DFT results

rhombohedral TiNbCSi (R3m) / PBE / lattice constant a 3.082 Å / lattice constant c 19.95 Å / density 5.492 g/cm³ / mean distance to the nearest neighbour 2.290 Å / shortest distance from Nb to its first shell of neighbours 2.190 Å / longest distance from Nb to its first shell of neighbours 2.190 Å
Co2Pd (P-3m1), -3% biaxial strain in the (0001) plane / PBEsol / magnetic moment 1.21 μB/atom